First-principles data

| compound | space group | case | method | result |
|---|---|---|---|---|
| Ti5Ru | Cmmm | uniaxial strain ε = +2% along [100] | TM | density of states N(E) averaged over approximately E_F ± 0.2 eV 1.218 states/eV per atom |
| YPt5Al2 | I4/mmm | - | optB86b-vdW+U | density of states N(E) averaged over approximately E_F ± 0.2 eV 0.225 states/eV per atom |
| ordered Sn0.5Si0.5As | I-42d | - | MS-B86bl | density of states N(E) averaged over approximately E_F ± 0.2 eV 0.082 states/eV per atom |
| TaW4Nb | P-3m1 | - | GGA-PBEsol | density of states N(E) averaged over approximately E_F ± 0.2 eV 0.426 states/eV per atom; G_VRH 120.9 GPa; Young's modulus (Voigt–Reuss–Hill average) 317.0 GPa; elastic modulus C11 435.2 GPa; elastic modulus C12 195.7 GPa; elastic modulus C13 208.6 GPa |
| Ta3TiC4 | Pmmm | - | r2SCAN+SOC | density of states N(E) averaged over approximately E_F ± 0.2 eV 0.324 states/eV per atom |
| CaYSe2 | P4/mmm | - | optB88-vdW | density of states N(E) averaged over approximately E_F ± 0.2 eV 0.314 states/eV per atom; average Fermi velocity 7.537 10⁵ m/s |
| NiCuTe | F-43m | at 5 GPa | TM | density of states N(E) averaged over approximately E_F ± 0.2 eV 0.465 states/eV per atom; average Fermi velocity 6.615 10⁵ m/s |
| SrLaCo | Cmcm | - | HSEsol | density of states N(E) averaged over approximately E_F ± 0.2 eV 0.596 states/eV per atom |
| Sn3Se2Te4 | P-3m1 | lattice parameters set to Zr3Se2Te4 values | rev-vdW-DF2 | density of states N(E) averaged over approximately E_F ± 0.2 eV 0.528 states/eV per atom |
| InB3Sb2As2 | Amm2 | - | HISS | density of states N(E) averaged over approximately E_F ± 0.2 eV 0.071 states/eV per atom |
| LaIrZn | P-6m2 | uniaxial strain ε = +2.4% along [1-100] | HSE | density of states N(E) averaged over approximately E_F ± 0.2 eV 0.414 states/eV per atom; average Fermi velocity 4.903 10⁵ m/s; E(ε) − E(0) -1.760 meV/atom; σ_uniaxial (tensile > 0) -1.249 GPa |
| L12 Ni3Ge | - | - | PBEsol+SOC | density of states N(E) averaged over approximately E_F ± 0.2 eV 0.601 states/eV per atom |
| ScZr2 | I4/mmm | - | optB86b-vdW | density of states N(E) averaged over approximately E_F ± 0.2 eV 1.545 states/eV per atom |
| Ca2TaO4 | I4/mmm | at 2 GPa | GGA-PBEsol | density of states N(E) averaged over approximately E_F ± 0.2 eV 0.340 states/eV per atom |
| CoNiAg4 | P4/mmm | lattice parameters set to CoNiCu4 values | HSE | density of states N(E) averaged over approximately E_F ± 0.2 eV 0.310 states/eV per atom; spin polarization near the Fermi level -41.08 %; max. atomic spin moment m_s 2.119 μB |
| Ti2NbSn | P4/mmm | - | r2SCAN+D3(BJ)-ATM | density of states N(E) averaged over approximately E_F ± 0.2 eV 0.691 states/eV per atom; average Fermi velocity 3.771 10⁵ m/s |